First-principles data

r²SCAN predicts that Fe2BiSbO8 [Immm, orthorhombic] (remark: not the ground state; doubtful: the cell and its end members may not have kept one structure) has an alloy formation enthalpy from the Cmmm parent compounds FeBiO4 and FeSbO4 of 4.424 meV atom⁻¹.